First-principles data

| crystal | space group | theory | remark | result |
|---|---|---|---|---|
| CsRbAuP | P21/m | r2SCAN+D3(BJ)-ATM | - | hole effective mass (harmonic mean over directions) 1.133 m0 |
| ordered Mg1.5Cd0.5BeTe3 | Cm, no. 8 | optPBE-vdW | - | hole effective mass (harmonic mean over directions) 0.418 m0; ΔE_mix vs. P31m Be5CdTe6 and P31m Mg5CdTe6 38.99 meV atom⁻¹ |
| Be3HgS2Se2 | Fmm2, no. 42 | PBEsol | - | hole effective mass (harmonic mean over directions) 0.326 m0; G_H 40.79 GPa; Hill-averaged Young's modulus 104.2 GPa; highest phonon frequency at q = 0 for the cell used in the calculation 564.7 cm⁻¹; ΔE_mix vs. P-4m2 Be2SSe and P-4m2 Hg2SSe 52.27 meV atom⁻¹; Poisson's ratio ν_H in the Hill approximation 0.278 |
| Cs2Pd2PtSe4 | Fmmm, no. 69 | r2SCAN | doubtful | hole effective mass (harmonic mean over directions) 2.797 m0 |